We ran PBEsol on galena (PbS) (Fm-3m) (+3% uniaxial strain along [110]) and found that its energy relative to the unstrained cell is 4.396 meV/atom and its uniaxial stress, positive in tension is 1.881 GPa.

When Fe<sub>7</sub>W (Im-3m) (+2.25% shear strain between [110] and [001]) is calculated with EAM (force field), the energy relative to the unstrained cell is 2.490 meV/atom and the shear stress is 2.936 GPa.

We ran PET-MAD-S 1.6 (machine-learned potential) on WTeMo<sub>2</sub>O<sub>12</sub> (Cm) (-0.5% biaxial strain in the (001) plane) and found that its energy relative to the unstrained cell is 0.827 meV/atom and its mean in-plane stress, positive in tension is -1.932 GPa.

When a sheet of WMoS2Te2 (+2% biaxial strain in its plane) is calculated with PET-OMAD-S (machine-learned potential), the energy relative to the unstrained cell is 9.041 meV/atom and the mean in-plane stress, positive in tension is 2.208 N/m.

When MnInAl (Fmmm) (-2.4% biaxial strain in the (010) plane) is calculated with PET-OMat-S (machine-learned potential), the energy relative to the unstrained cell is 13.84 meV/atom and the mean in-plane stress, positive in tension is -4.686 GPa.

When Ga<sub>5</sub>AlN<sub>6</sub> (P3m1) (-3.6% biaxial strain in the (10-10) plane) is calculated with PBE, the energy relative to the unstrained cell is 36.10 meV/atom and the mean in-plane stress, positive in tension is -14.33 GPa.

We ran rigid-ion Morse (force field) on Ba<sub>3</sub>ZrTi<sub>2</sub>O<sub>9</sub> (Pmm2) (+1.12% shear strain between [100] and [010]) (remark: doubtful) and found that its energy relative to the unstrained cell is 0.582 meV/atom and its shear stress is 1.230 GPa.

We ran GFN1-xTB (tight binding) on Ga<sub>3</sub>AlSbPAs<sub>2</sub> (Pm) (-0.75% biaxial strain in the (001) plane) and found that its energy relative to the unstrained cell is 1.027 meV/atom and its mean in-plane stress, positive in tension is -0.908 GPa.

When Hf<sub>2</sub>ZrTiN<sub>4</sub> (P2/m) (-2% biaxial strain in the (100) plane) is calculated with PBEsol (remark: doubtful), the energy relative to the unstrained cell is 14.40 meV/atom.

We ran MEAM (force field) on MnFeNi<sub>6</sub> (P4/mmm) (+0.5% biaxial strain in the (001) plane) and found that its energy relative to the unstrained cell is 0.424 meV/atom and its mean in-plane stress, positive in tension is 1.201 GPa.

When Zn<sub>7</sub>S<sub>4</sub>Se<sub>3</sub> (R3m) (-2.4% biaxial strain in the (0001) plane) is calculated with optB88-vdW, the energy relative to the unstrained cell is 9.947 meV/atom and the mean in-plane stress, positive in tension is -3.126 GPa.

We ran Stillinger-Weber (force field) on Cd2HgSTe2 (Imm2) (+0.8% uniaxial strain along [001]) and found that its energy relative to the unstrained cell is 0.259 meV/atom and its uniaxial stress, positive in tension is 0.343 GPa.